DFT results

- amorphous SiO2 with an OH coverage of 4.1 nm⁻², etch step (*O)3Si(OH) + HF(g) + NH3(g) → (*O)3SiF + H2O(g) + NH3(g) (HF replacing OH, with NH3 as the proton's relay), starting geometry around one Si atom: Si-O bonds of 1.59, 1.61, 1.64 and 1.65 Å, in a cell of 1.45 nm²: HSE06-D3(BJ)//r²SCAN+rVV10 (remark: not checked against measurements; a proton is already shared or passed in the adsorbed state; one patch of a glass that a learned potential made; one site of one small amorphous model; the surface is metastable, as it has a lower form) combined adsorption energy of the two reactant molecules before reaction (negative = exothermic) -1.75 eV
- (0001) surface of β-Si3N4 with 6.0 NH2 nm⁻² and 6.0 NH nm⁻², etch step (*N)SiF3 + HCl(g) + H2O(g) → *NH + H2O(g) + SiClF3(g) (HCl breaking the last Si-N back bond, with H2O as the proton's relay; once the site has reacted with 2 HF; the site also has a dative bond), cell area 1.50 nm²: rev-vdW-DF2//r²SCAN+rVV10 (remark: not checked against measurements; a proton is already shared or passed in the adsorbed state; the reference surface relaxed to a lower form) combined adsorption energy of the two reactant molecules before reaction (negative = exothermic) -1.59 eV
- Ge(110) with a single hydrogen atom chemisorbed on each first-layer germanium atom, etch step (*Ge)(*GeH)2GeF + HF(g) + NH3(g) → (*GeH)2GeF2 + *GeH + NH3(g) (HF breaking the Ge-Ge back bond, with NH3 as the proton's relay), in-plane cell area of 1.36 nm²: HSE06-D3(BJ)//r²SCAN+rVV10 with a ωB97M-V cluster correction (remark: not checked against measurements) combined adsorption energy E_ads of both molecules in the pre-reaction complex (negative if favourable) -0.94 eV, overall reaction energy (isolated reactants to isolated products) -0.01 eV, energy change on forming the adsorbed products from the separated reactants -0.28 eV, E_des of the gaseous product 0.26 eV
- Si(100)(2×1) with two H atoms per dimer (one on each Si), etch step (*Si)2(*SiH)SiF + HF(g) + H2O(g) → (*Si)2SiF2 + *SiH2 + H2O(g) (HF breaking the Si-Si dimer bond, with H2O as the proton's relay; doped with As; As in place of a subsurface Si, two bonds from the site), in-plane cell area of 1.18 nm²: HSE06-D3(BJ)//r²SCAN+rVV10 (remark: not checked against measurements; a state is metallic, and so sensitive to the k-mesh; its electronic state is in doubt) combined adsorption energy E_ads of both molecules in the pre-reaction complex (negative if favourable) -0.85 eV